DFT results

Q: What does DFT-PBE give for Th₂Pa₂U intermetallic in C2/m?
A: The magnetization M is 0.0 Bohr magnetons per atom.

Q: What does DFT-PBE give for D019 titanium trialuminide?
A: The magnetization M is 0.0 Bohr magnetons per atom.